Computed values

formula  space group  functional  result
cubic Li-Pd-In compound Li2PdIn  F-43m  DFT-r2SCAN  mean Bader atomic volume of lithium 3.6 Å³; mean Bader atomic volume of palladium 29.7 Å³; mean Bader atomic volume of indium 27.2 Å³
ScHf3Zr4N8  R-3m  DFT-r2SCAN  mean Bader atomic volume of scandium 8.7 Å³; mean Bader atomic volume of hafnium 10.9 Å³; mean Bader atomic volume of zirconium 11.7 Å³; mean Bader atomic volume of nitrogen 12.6 Å³
monoclinic Fe4O(PO4)2  P21/c  r2SCAN+U  mean Bader atomic volume of iron 10.4 Å³; mean Bader atomic volume of phosphorus 2.8 Å³; mean Bader atomic volume of oxygen 13.5 Å³
HgGaAlTe4  I-4  r2SCAN+rVV10  mean Bader atomic volume of mercury 28.7 Å³; mean Bader atomic volume of gallium 18.1 Å³; mean Bader atomic volume of aluminum 8.6 Å³; mean Bader atomic volume of tellurium 42.2 Å³
cubic tantalum ruthenium boride (Ta2Ru6B)  Fm-3m  DFT-r2SCAN  mean Bader atomic volume of tantalum 12.8 Å³; mean Bader atomic volume of ruthenium 15.3 Å³; mean Bader atomic volume of boron 5.8 Å³
rhombohedral PbFe(BO3)2  R-3  r2SCAN+U  mean Bader atomic volume of lead 17.2 Å³; mean Bader atomic volume of iron 7.5 Å³; mean Bader atomic volume of boron 1.6 Å³; mean Bader atomic volume of oxygen 13.3 Å³
tetragonal Y-Ni-Rh-Ga compound Y2NiRh3Ga4  P-4m2  DFT-r2SCAN  mean Bader atomic volume of yttrium 15.5 Å³; mean Bader atomic volume of nickel 15.3 Å³; mean Bader atomic volume of rhodium 22.1 Å³; mean Bader atomic volume of gallium 15.1 Å³
Na2VSiO4(CO3)  P21/m  r2SCAN+U  mean Bader atomic volume of sodium 9.0 Å³; mean Bader atomic volume of vanadium 7.0 Å³; mean Bader atomic volume of silicon 2.8 Å³; mean Bader atomic volume of carbon 3.4 Å³; mean Bader atomic volume of oxygen 16.8 Å³
orthorhombic La-Pt-Bi compound La6Pt4Bi  Cmcm  DFT-r2SCAN  mean Bader atomic volume of lanthanum 24.9 Å³; mean Bader atomic volume of platinum 34.0 Å³; mean Bader atomic volume of bismuth 48.3 Å³
monoclinic Ca-Pd-Al compound Ca4Pd2Al3  C2/m  DFT-r2SCAN  mean Bader atomic volume of calcium 17.2 Å³; mean Bader atomic volume of palladium 34.9 Å³; mean Bader atomic volume of aluminum 27.4 Å³
tetragonal strontium copper phosphide (SrCu4P3)  P4/mmm  DFT-r2SCAN  mean Bader atomic volume of strontium 16.2 Å³; mean Bader atomic volume of copper 12.6 Å³; mean Bader atomic volume of phosphorus 18.7 Å³
monoclinic zirconium vanadium gallium carbide (Zr2V4Ga3C3)  C2/c  DFT-r2SCAN  mean Bader atomic volume of zirconium 13.9 Å³; mean Bader atomic volume of vanadium 9.6 Å³; mean Bader atomic volume of gallium 18.4 Å³; mean Bader atomic volume of carbon 11.5 Å³
monoclinic La-Mg-Rh compound LaMg3Rh  P21/m  DFT-r2SCAN  mean Bader atomic volume of lanthanum 24.7 Å³; mean Bader atomic volume of magnesium 16.8 Å³; mean Bader atomic volume of rhodium 41.5 Å³
triclinic Mg2As2O5  P-1  DFT-r2SCAN  mean Bader atomic volume of magnesium 4.9 Å³; mean Bader atomic volume of arsenic 16.9 Å³; mean Bader atomic volume of oxygen 14.9 Å³
tetragonal CaSnGeCl6  P42nm  r2SCAN+rVV10  mean Bader atomic volume of calcium 13.3 Å³; mean Bader atomic volume of tin 22.2 Å³; mean Bader atomic volume of germanium 16.5 Å³; mean Bader atomic volume of chlorine 33.8 Å³
tetragonal bismuth palladium iridium oxide (BiPdIrO6)  P42nm  DFT-r2SCAN  mean Bader atomic volume of bismuth 14.2 Å³; mean Bader atomic volume of palladium 12.1 Å³; mean Bader atomic volume of iridium 12.0 Å³; mean Bader atomic volume of oxygen 11.8 Å³
Sc4BiSbSe2  P2/m  DFT-r2SCAN  mean Bader atomic volume of scandium 12.1 Å³; mean Bader atomic volume of bismuth 38.0 Å³; mean Bader atomic volume of antimony 37.2 Å³; mean Bader atomic volume of selenium 31.1 Å³
monoclinic calcium lanthanum sulfide (CaLa5S6)  C2/m  r2SCAN+rVV10  mean Bader atomic volume of calcium 13.4 Å³; mean Bader atomic volume of lanthanum 22.6 Å³; mean Bader atomic volume of sulfur 28.6 Å³
monoclinic CoAsTe  P21/c  DFT-r2SCAN  mean Bader atomic volume of cobalt 11.8 Å³; mean Bader atomic volume of arsenic 19.2 Å³; mean Bader atomic volume of tellurium 24.4 Å³
monoclinic titanium bismuth antimonide (Ti8BiSb2)  C2/m  DFT-r2SCAN  mean Bader atomic volume of titanium 14.8 Å³; mean Bader atomic volume of bismuth 30.0 Å³; mean Bader atomic volume of antimony 29.5 Å³
tetragonal Cs2TeI4Br2  I4/mmm  r2SCAN+rVV10  mean Bader atomic volume of cesium 40.0 Å³; mean Bader atomic volume of tellurium 21.6 Å³; mean Bader atomic volume of iodine 48.2 Å³; mean Bader atomic volume of bromine 40.1 Å³
Cu8Al  I4/mmm  DFT-r2SCAN  mean Bader atomic volume of copper 12.3 Å³; mean Bader atomic volume of aluminum 6.9 Å³
monoclinic platinum boride (Pt5B2)  C2/c  DFT-r2SCAN  mean Bader atomic volume of platinum 15.8 Å³; mean Bader atomic volume of boron 5.8 Å³
rhombohedral bismuth antimonide (BiSb3)  R-3m  r2SCAN+rVV10  mean Bader atomic volume of bismuth 31.7 Å³; mean Bader atomic volume of antimony 32.4 Å³
tetragonal barium strontium titanium oxide (BaSrTi2O6)  I4mm  DFT-r2SCAN  mean Bader atomic volume of barium 19.9 Å³; mean Bader atomic volume of strontium 16.0 Å³; mean Bader atomic volume of titanium 6.9 Å³; mean Bader atomic volume of oxygen 12.5 Å³
monoclinic Ru-Ir-Bi compound RuIrBi6  C2/m  r2SCAN+rVV10  mean Bader atomic volume of ruthenium 20.5 Å³; mean Bader atomic volume of iridium 23.8 Å³; mean Bader atomic volume of bismuth 30.0 Å³
rhombohedral Sc-Mg-Rh-Ir compound Sc4MgRhIr2  R-3m  DFT-r2SCAN  mean Bader atomic volume of scandium 10.6 Å³; mean Bader atomic volume of magnesium 6.7 Å³; mean Bader atomic volume of rhodium 22.7 Å³; mean Bader atomic volume of iridium 33.9 Å³
orthorhombic Ca-Sc-Pt-Ga compound CaScPt2Ga4  Amm2  DFT-r2SCAN  mean Bader atomic volume of calcium 12.5 Å³; mean Bader atomic volume of scandium 11.9 Å³; mean Bader atomic volume of platinum 25.0 Å³; mean Bader atomic volume of gallium 16.9 Å³
cubic chromium gallium carbide (Cr3GaC)  Pm-3m  DFT-r2SCAN  mean Bader atomic volume of chromium 11.1 Å³; mean Bader atomic volume of gallium 17.8 Å³; mean Bader atomic volume of carbon 10.7 Å³
SrNiN  Pnma  DFT-r2SCAN  mean Bader atomic volume of strontium 18.4 Å³; mean Bader atomic volume of nickel 18.9 Å³; mean Bader atomic volume of nitrogen 14.8 Å³
triclinic Pd-Cu-Al compound Pd4Cu2Al  P1  DFT-r2SCAN  mean Bader atomic volume of palladium 16.6 Å³; mean Bader atomic volume of copper 11.8 Å³; mean Bader atomic volume of aluminum 6.7 Å³
Ni2AsSe2  P63/mmc  r2SCAN+rVV10  mean Bader atomic volume of nickel 10.7 Å³; mean Bader atomic volume of arsenic 16.4 Å³; mean Bader atomic volume of selenium 22.8 Å³